## LiCo$_{3}$Fe$_{3}$Ge$_{4}$ (R3m), under biaxial strain of +1% in the (11-20) plane
PET-OMat-S (machine-learned potential) results
total energy per atom referenced to zero strain: 2.114 meV/atom
mean in-plane stress σ$_{∥}$ (positive = tensile): 2.625 GPa

## Si$_{2}$GeO$_{6}$ (C222), uniaxial ε_[100] = +2%, ε$_{⊥}$ = 0
rigid-ion Morse (force field) results
total energy per atom referenced to zero strain: 3.439 meV/atom
uniaxial tensile stress (negative in compression): 3.672 GPa

## Ti$_{3}$CN$_{2}$ (C2/m), under biaxial strain of -3% in the (001) plane
PET-OMat-S (machine-learned potential) results
total energy per atom referenced to zero strain: 31.37 meV/atom
mean in-plane stress σ$_{∥}$ (positive = tensile): -17.80 GPa

## Co$_{6}$HfZr$_{2}$Si$_{6}$ (C2/m), under biaxial strain of +2% in the (100) plane
SevenNet-l3i5 (machine-learned potential) results
total energy per atom referenced to zero strain: 7.969 meV/atom
mean in-plane stress σ$_{∥}$ (positive = tensile): 4.660 GPa

## BaPt5 (P6/mmm), +1.5% biaxial strain in the (0001) plane
SevenNet-0 (machine-learned potential) results
total energy per atom referenced to zero strain: 4.438 meV/atom
mean in-plane stress σ$_{∥}$ (positive = tensile): 2.274 GPa

## YSc$_{2}$GaN$_{4}$ (I4/mmm), under biaxial strain of -1% in the (100) plane
SevenNet-l3i5 (machine-learned potential) results
total energy per atom referenced to zero strain: 3.160 meV/atom
mean in-plane stress σ$_{∥}$ (positive = tensile): -4.298 GPa

## Tl$_{5}$Bi$_{3}$ (I4/mcm), uniaxial [100] strain of +0.75%
CHGNet 0.3.0 (machine-learned potential) results
total energy per atom referenced to zero strain: 0.046 meV/atom
uniaxial tensile stress (negative in compression): 0.059 GPa

## In$_{4}$S$_{3}$Se$_{3}$ (P2/m), under biaxial strain of +1.5% in the (001) plane
r2SCAN+D3(BJ) results
total energy per atom referenced to zero strain: 4.558 meV/atom
mean in-plane stress σ$_{∥}$ (positive = tensile): 1.962 GPa